Formula & Space group & System & Method & Remark & Result \\
\hline
RuSi & Pm-3m & in shear on (123) along [11-1], other stresses relaxed & r2SCAN & not checked against measurements; approximate; only a few wavevectors were tested & critical true stress σ$_{c}$ (phonon instability occurs first) 14.2 GPa; shear strain (engineering) at the first loss of stability 11.3 % \\
AlP & F-43m & in shear on (111) along [-1-12], other stresses relaxed & r2SCAN & not checked against measurements; approximate; only a few wavevectors were tested & Cauchy stress at the first lattice instability (elastic type) 14.3 GPa; shear strain (engineering) at the first loss of stability 27.8 % \\
AuAl$_{2}$ & Fm$\bar{3}$m & fluorite-type structure, in shear on (111) along [11-2], other stresses relaxed & r2SCAN & not checked against measurements; approximate; only a few wavevectors were tested & Cauchy stress at the first lattice instability (elastic type) 9.42 GPa; shear strain (engineering) at the first loss of stability 20.5 % \\